Ba2CaZn3O3S3 in R3 by MACE-MPA-0 (machine-learned potential) -> formation energy -1.84 eV/atom
Ti2PtCuAl4 in Amm2 by PET-MAD-S 1.6 (machine-learned potential) -> formation energy -0.55 eV/atom
Rb$_{2}$SiF$_{2}$Cl$_{4}$ in No. 12 by WC -> formation energy -2.26 eV/atom
MgHg$_{3}$Zn$_{2}$S$_{2}$Se$_{4}$ in No. 1 by r2SCAN -> formation energy -0.66 eV/atom
Rb$_{3}$LuBr$_{6}$ in No. 148 by SevenNet-0 (machine-learned potential) -> formation energy -1.96 eV/atom
Sc3AlO6 in P-3m1 by SevenNet-l3i5 (machine-learned potential) -> formation energy -3.14 eV/atom
YScNb$_{2}$Ge$_{2}$ in No. 99 by SCAN -> formation energy -0.72 eV/atom
Zr$_{2}$WTa$_{3}$ in No. 166 by HSE06 -> formation energy 0.01 eV/atom
VWGe in No. 189 by PET-OMAD-S (machine-learned potential) -> formation energy -0.06 eV/atom
HfNbZnC in No. 164 by HSE06 -> formation energy -0.53 eV/atom
ZrNiSi$_{2}$ in No. 129 by r2SCAN -> formation energy -0.68 eV/atom
WNbGeSi$_{3}$ in No. 8 by LDA (remark: doubtful: it includes the strain energy of another functional's geometry) -> formation energy -0.42 eV/atom
CuAl$_{3}$Sb$_{2}$Te$_{2}$ in No. 115 by SOGGA -> formation energy -0.12 eV/atom
Li$_{2}$NbAsO$_{6}$ in No. 148 by PBEsol -> formation energy -2.09 eV/atom
MgSc$_{2}$N in No. 194 by PET-OMat-S (machine-learned potential) -> formation energy -0.99 eV/atom
SrAu5Zn in I-4m2 by mBEEF -> formation energy -0.49 eV/atom
MgZn$_{2}$SeTe$_{2}$ in No. 44 by PBEsol+D3(BJ) (remark: doubtful: it includes the strain energy of another functional's geometry) -> formation energy -0.56 eV/atom
Ti$_{2}$Au$_{2}$C in No. 166 by LDA -> formation energy -0.62 eV/atom
CdCN$_{2}$ in No. 166 by vdW-DF3-opt1 -> formation energy 0.00 eV/atom
Rb$_{2}$AuCuSe$_{2}$ in No. 12 by PBEsol -> formation energy -0.68 eV/atom
Ba$_{2}$In$_{2}$O$_{5}$ in No. 123 by TM -> formation energy -2.18 eV/atom
Sr4As2BrI in R-3m by PET-OMat-S (machine-learned potential) -> formation energy -1.57 eV/atom
AlNbMo$_{4}$ in No. 164 by HSE06 -> formation energy -0.11 eV/atom
Ba$_{4}$TeSI$_{2}$ in No. 10 by r2SCAN -> formation energy -1.99 eV/atom
Lu$_{2}$BiTe in No. 166 by MS-PBEl -> formation energy -0.95 eV/atom
Ti$_{2}$Mo$_{2}$CN in No. 44 by r2SCAN -> formation energy -0.66 eV/atom
MoRuAg in I4mm by optB88-vdW -> formation energy 0.32 eV/atom
Cs2LiBiCl6 in Fm-3m by rSCAN (remark: doubtful: it includes the strain energy of another functional's geometry) -> formation energy -1.84 eV/atom
InAl$_{3}$AsBi$_{3}$ in No. 38 by LAK (remark: doubtful: it includes the strain energy of another functional's geometry) -> formation energy -0.06 eV/atom
Cu$_{2}$In$_{3}$ in No. 164 by PBEsol -> formation energy 0.04 eV/atom
IrPt3Si8 in Pm-3m by HSE06 -> formation energy -0.58 eV/atom
Na4HCl2Br in P2/m by vdW-DF-cx -> formation energy -1.62 eV/atom